rhombohedral InAl4P4Sb (R3m, rhombohedral), -1.5% [11-20] uniaxial strain | r²SCAN | energy relative to the unstrained structure: 1.887 meV/atom | stress along the uniaxial loading direction (positive for tension): -1.752 GPa
monoclinic Mg2CdHgSe4 (Pm, monoclinic), +1.5% isotropic strain within the (100) plane | MACE-MPA-0 (machine-learned potential) | energy relative to the unstrained structure: 2.208 meV/atom | average in-plane normal stress (+ tensile, − compressive): 0.767 GPa
orthorhombic B3As2Sb (Imm2, orthorhombic), +1.2% isotropic strain within the (010) plane | PET-OMat-S (machine-learned potential) | energy relative to the unstrained structure: 3.949 meV/atom | average in-plane normal stress (+ tensile, − compressive): 3.318 GPa
trigonal B2NP (P3m1, trigonal), +3% (11-20) biaxial strain, out-of-plane dimension fixed | WC | energy relative to the unstrained structure: 27.82 meV/atom | average in-plane normal stress (+ tensile, − compressive): 15.51 GPa
monoclinic KNaTl2I4 (P2/m, monoclinic), +3% [100] uniaxial strain | GGA-PBEsol | energy relative to the unstrained structure: 1.306 meV/atom | stress along the uniaxial loading direction (positive for tension): 0.362 GPa
FeSi-type RuSi (P213), +0.5% uniaxial strain along [110] | GGA-PBEsol | energy relative to the unstrained structure: 0.300 meV/atom | stress along the uniaxial loading direction (positive for tension): 1.495 GPa
orthorhombic V2MoO8 (Cmm2, orthorhombic), -1% isotropic strain within the (001) plane | LDA (remark: doubtful: it relaxed to a cell whose proportions differ from the given one's by over 8%) | energy relative to the unstrained structure: 3.278 meV/atom | average in-plane normal stress (+ tensile, − compressive): -4.160 GPa
rhombohedral Ga2Al5P4Sb3 (R3m, rhombohedral), +1.5% isotropic strain within the (11-20) plane | r²SCAN | energy relative to the unstrained structure: 5.119 meV/atom | average in-plane normal stress (+ tensile, − compressive): 2.216 GPa
tetragonal Au2AgIn2Sn (P-4m2, tetragonal), -2.25% (001) biaxial strain, out-of-plane dimension fixed | rMS-RPBEl (remark: doubtful) | energy relative to the unstrained structure: 11.83 meV/atom
AuPS2 (Cm), +0.8% uniaxial strain along [001] | r²SCAN+D3(BJ) | energy relative to the unstrained structure: 0.221 meV/atom | stress along the uniaxial loading direction (positive for tension): 0.416 GPa
tetragonal CsCaP (P4/nmm, tetragonal), -0.5% isotropic strain within the (001) plane | GGA-PBEsol | energy relative to the unstrained structure: 0.242 meV/atom | average in-plane normal stress (+ tensile, − compressive): -0.232 GPa
tetragonal CaCuTeF (P4/nmm, tetragonal), +1.5% (001) biaxial strain, out-of-plane dimension fixed | LAK | energy relative to the unstrained structure: 2.560 meV/atom | average in-plane normal stress (+ tensile, − compressive): 1.780 GPa